DFT results

[PBEsol] adsorbate-free Mo(110), band of the C-H stretch of CH2 bonded to three Mo (the higher in wavenumber of 2 such; one mode per cell) at the reacting site after the step Me* → CH2* + H* (earlier: Me is adsorbed alone), 1.1 nm² cell (remark: not checked against measurements; the product may have lower forms): infrared intensity per cell for polarization perpendicular to the surface = 2.5 km/mol
[RPBE on rescaled r2SCAN geometries] aluminum [No. 225], pair of substitutional silicon (replacing aluminum) and interstitial hydrogen atoms, 108-site supercell, 3.29 Å apart, sharing 3 host neighbours, H beside 6 Al (remark: not checked against measurements): binding energy (positive for attraction) = -0.119 eV
[optB88-vdW//rev-vdW-DF2] the reaction HfH(cyclo[CCHCHCHCH])(Cp)* → HfH(cyclo[CCHCHCHCH])* + (Cp)* on Hf/N-terminated HfN(100) (remark: this method puts whole depositions too far uphill): energy of reaction with all species adsorbed separately = 0.46 eV
[r2SCAN] ditantalum nitride [No. 162], gallium atom occupying a nitrogen lattice site, the lowest of the inequivalent sites, rich limits set by the pure elements or spontaneous vacancies, ignoring other compounds (remark: not checked against measurements): solution energy of Ga under Ta-rich conditions, relative to bulk Ga = 3.36 eV, solution energy of Ga under N-rich conditions, relative to bulk Ga = 6.45 eV
[PBEsol] zinc oxide, Ni_i diffusion, path: the lowest for long-range travel within one plane, charge +2 (remark: a rival form or path lies close; a doubtful electronic state; not checked against measurements): migration volume (positive if pressure raises the barrier) = 5.2 Å^3
[r2SCAN] corundum (alumina), lanthanum atom occupying an aluminum lattice site, net spin 1 μB at charge +1 and 0 μB at charge 0 (remark: this method missed its lab check): ε(+/0) − E_v = 0.30 eV, E_c − ε(+/0) = 6.85 eV
[r2SCAN ΔSCF] a-InGaZnO (In:Ga:Zn = 2:3:1), O atom (neighbours Ga at 1.81 Å (which has 3 O), Zn at 1.95 Å (4 O), In at 2.14 Å (5 O); 1.96 Å from the defect) at an O vacancy holding one H (charge +1; as H on metal; the missing O was bonded to 1 In, 2 Ga and 1 Zn; nearest metals Ga at 1.8 Å, Zn at 2.2 Å, In at 2.4 Å, Ga at 3.1 Å and Zn at 3.5 Å) (remark: not checked against measurements; a learned potential made the glass; includes a lasting rearrangement of the glass; without the cell's charged background, about 0.2 eV higher per unit of positive charge): core-electron binding energy shift ΔCEBE of O 1s from the O mean in the defect-free film = -0.21 eV
[HSE06] C [Fd-3m], S on C's site next to S on C's site, charge -1, spin 1/2, about Cs symmetry, nucleus: C with 3 C at 1.52 to 1.55 Å and 1 S at 2.10 Å, 2.1 Å from the atom with the most spin: principal ¹³C hyperfine coupling constant of smallest magnitude = 72.5 MHz, ¹³C hyperfine tensor eigenvalue with the second-largest absolute value = 72.8 MHz, ¹³C hyperfine principal value A_zz (largest in magnitude) = 112 MHz, core-polarization contribution to the ¹³C isotropic hyperfine coupling constant = -14.5 MHz